AlCuSeTe (I2₁2₁2₁, No. 24), sulfur on the selenium site, 1 in 8; DFT-r2SCAN; substitution energy -0.28 eV
AlB₂ (aluminum diboride) (P6/mmm, No. 191), arsenic on the aluminum site, 1 in 18; DFT-r2SCAN; average DOS within approximately ±0.4 eV of the Fermi level 0.107 states/eV per atom
FeMnS₃ (P2₁/m, No. 11), (010) facet, 9.7 Å film; DFT-HSE06; average DOS within approximately ±0.2 eV of the Fermi level 0.142 states/eV per atom; spin polarization P close to the Fermi level 99.99 %; maximum atom-resolved spin moment 3.402 Bohr magnetons
Sn₅Pt₅Nb₄ (P1, No. 1), aluminum on the platinum site (7-fold site), 1 in 10; DFT-PBEsol; M_tot per cell 0.958 Bohr magnetons; maximum atom-resolved spin moment 0.268 Bohr magnetons
PtNbSi (Pnma, No. 62), (010) facet, 3.8 Å film; DFT (LDA); WF 4.61 eV
Ti5Co4Al (P4/mmm), (110) surface, 8.1 Å film; DFT-PBEsol; net spin moment 0.00 μ_B/atom
CuPdAsO (P4/nmm, No. 129), (100) facet, 5.8 Å film; DFT (LDA) (remark: doubtful: it includes the strain energy of another functional's geometry); γ_surf 1.09 J m⁻²
Ta2SnO6 (C2/m); BLYP; enthalpy of formation -2.76 eV/atom
CaAl₂O₄ (monocalcium aluminate) (P2₁/m, No. 11); revM06; calculated largest energy gap near the Fermi level 8.631 eV; calculated energy gap between occupied and unoccupied states 8.631 eV
Sr6GeN2 (C2/m), (110) surface, 9.5 Å film; HSE12s; average DOS within approximately ±0.2 eV of the Fermi level 0.556 states/eV per atom
GaIn₆N₇ (R3̄, No. 148), neutral vacancy on the indium sublattice, 28-atom cell, from the pure elements; DFT (LDA) (remark: doubtful: it includes the strain energy of another functional's geometry); formation energy 3.61 eV
Al₂OsB₂ (P4/mbm, No. 127); DFT-HSE06; calculated bandgap 0.00 eV
Cu₄Ni₄Rh (I4/mmm, No. 139); PBEsol+DMFT; highest long-lived on-site d-electron moment in the paramagnetic (PM) phase 0.268 Bohr magnetons; maximum equal-time d-shell moment 1.170 Bohr magnetons; quasi-particle mass in units of the bare band mass 1.827
ordered Zr₀.₇₅Ti₀.₂₅N (C2/m, No. 12), oxygen on the nitrogen site (next to 2 Ti and 4 Zr), 12.5% O; DFT-r2SCAN; average DOS within approximately ±0.4 eV of the Fermi level 0.356 states/eV per atom
BiNiLa (F4̄3m, No. 216); HSEsol; effective mass of electrons 0.43 m_0
Al₃CuPt₄Sr₂ (P4̄m2, No. 115), neutral vacancy on the aluminum sublattice (4-fold site), 30-atom cell, from the pure elements; DFT-r2SCAN; formation energy 1.86 eV
WMoNb₂Se₈ (Pm, No. 6); PET-MAD-S 1.6 (machine-learned potential) (remark: doubtful: it includes the strain energy of another functional's geometry); enthalpy of formation -0.82 eV/atom
Pt₄Mg₈YCaSr₂ (Cm, No. 8); DFT-PBEsol; average volume per atom 22.8 Å3/atom
δ-tungsten mononitride (P6̄m2, No. 187), nickel on the tungsten site, 1 in 18; PBEsol+DMFT; highest long-lived on-site d-electron moment in the paramagnetic (PM) phase 0.000 Bohr magnetons; maximum equal-time d-shell moment 0.565 Bohr magnetons
Li2MgZnN2 (R3m), neutral Li-on-Mg antisite, 24-atom cell, from the pure elements; MACE-MPA-0 (machine-learned potential); formation energy 1.07 eV
PtIr₂, (010) thin film, about 12 Å thick, with Co for the outermost Ir; DFT-r2SCAN; average DOS within approximately ±0.2 eV of the Fermi level 1.105 states/eV per atom; spin polarization P close to the Fermi level 0.22 %; maximum atom-resolved spin moment 2.199 Bohr magnetons
CoGe₂ (cobalt digermanide) (C2/m, No. 12), (100) facet, 3.6 Å film; DFT-PBEsol (remark: doubtful); average DOS within approximately ±0.2 eV of the Fermi level 0.841 states/eV per atom
ordered PtS₀.₅Se₁.₅ (Pm, No. 6); rVV10; average volume per atom 21.2 Å3/atom
Al₆RhNi₂Co₂Ru (Pmm2, No. 25); TM; net spin moment 0.09 μ_B/atom